r²SCAN predicts that a Ga atom (bonded to 4 O; 3.62 Å from the defect) at an O vacancy (charge 0; the missing O was bonded to 2 In and 1 Zn; nearest metals In at 1.8 Å, In at 1.8 Å, Zn at 2.9 Å, Zn at 3.4 Å and Ga at 3.6 Å) in amorphous-phase InGaZnO₄ (remark: such values missed their lab check; a learned potential made the glass) has a NQCC C_Q for Ga-71 of 16.1 MHz and a quadrupole asymmetry parameter η of 0.27.

r2SCAN with semicore states predicts that a Zn atom (bonded to 4 O at 1.98 to 2.22 Å) in amorphous Ga-Zn oxide (Ga:Zn = 1:2) (defect-free, quenched sample 1) (remark: such values missed their lab check; a learned potential made the glass) has an electric quadrupole interaction constant C_Q(⁶⁷Zn) of 32.8 MHz.

GGA-PBEsol predicts that polar orthorhombic (Pca21) HfO2 with Ce on 12.5% of the cation sites ((001) film at +2% biaxial strain, one quasi-random Hf28Ce4O64 cell) (remark: not checked against measurements) has a mean static dielectric constant at fixed strain of 27.8, a κ along the surface normal of the film (static, fixed strain) of 28.3, a ⟨ε∞⟩ of 5.51, a static dielectric constant for E ∥ a (long axis), clamped cell of 23.8, a b-axis static k value at fixed strain of 31.4 and a static dielectric constant along the polar c axis at fixed strain of 28.3.

RPBE//rev-vdW-DF2 predicts that Ru(PF₂)(PF₃)* → Ru(PF₃)* + PF₂* on Ru(0001) has an activation energy (Ea) relative to the adsorbed reactant state of 0.66 eV.

PBEsol on HSE06 geometries gives interstitial Ge in Ge (at the measured lattice, charge +1, spin 1/2, about Cs symmetry, nucleus: Ge with 4 Ge at 2.41 to 2.44 Å, 7.33 Å from the atom with the most spin) (remark: this charge is never the stable one; the isotropic part lacks core polarization) an a_iso(⁷³Ge) of -7.75 MHz and an anisotropic ⁷³Ge hyperfine coupling constant b (A∥ = a + 2b) of -1.14 MHz.

ωB97M-V//ωB97X-D3(BJ) gives the dissociation of gas-phase ReO₂F₃⁺ into ReOF₃⁺ and O (remark: not checked against measurements) an E_diss at 0 K of 2.34 eV.

ωB97M-V//ωB97X-D3(BJ) predicts that the gas-phase dissociation CoFCl2⁺ (rearranged) → CoCl2 + F⁺ (remark: not checked against measurements) has an E_diss at 0 K of 9.36 eV.

RPBE//r2SCAN+rVV10 predicts that the reaction CH2* → CH* + H* (decomposition of an adsorbed fragment; the group's H moves to a surface Si atom that is two bonds from its site) bridging the two atoms of one dimer (Si and Si) on otherwise clean 2×1 surface of fully strained Si₀.₅Ge₀.₅(001) on Si, in-plane strain −2.0% (2.36 nm² cell) (remark: not checked against measurements; one random arrangement of the alloy) has a net energy change on reaction, ΔE of 0.48 eV and a reaction energy to the product, at the best site found of 0.28 eV.